## 4H-SiC (P63mc), C on Si's site next to vanadium (V, which isn't a vacancy) on Si's site, 4H polytype, charge -1, spin 1, on the quasi-cubic site of Si and the quasi-cubic site of Si, about C1 symmetry, nucleus: Si with 4 C at 1.83 to 1.90 Å, 3.13 Å from the atom with the most spin
HSE06 results
net spin on the atom (in its Voronoi cell): 0.010 electrons
net s spin on the atom (in its PAW sphere): 0.004 electrons
net p spin on the atom (in its PAW sphere): 0.005 electrons
net d spin on the atom (in its PAW sphere): -0.001 electrons

## clean Ru(0001), band of the in-plane vibration of H bonded to three Ru (the lower in wavenumber of 2 such; one mode per cell) at the reacting site after the step BH3 → BH2* + H*, 1.0 nm² cell
r2SCAN+rVV10 results
remark: such values missed their lab check in r2SCAN+rVV10; the product may have lower forms
harmonic wavenumber: 703 cm-1
harmonic wavenumber with D in place of H: 497 cm-1

## substitutional F on the O site in amorphous In-Ga-O (In:Ga = 1:1)
HSE06 results
remark: a learned potential made the glass; not checked against measurements; the sites that gave a value needn't be typical
standard deviation over sites of the Fermi level, counted upwards from the conduction band minimum, at which the ion takes two electrons and parts into a neutral O vacancy and a distant ion (charge +1): 0.23 eV

## gas-phase dissociative electron attachment e⁻ + Ti(NHtBu)(OMe)3 → Ti(NHtBu)(OMe)2 + OCH3⁻
ωB97M-V//ωB97X-D3(BJ) results
remark: not checked against measurements
thermochemical threshold energy at 0 K: 2.45 eV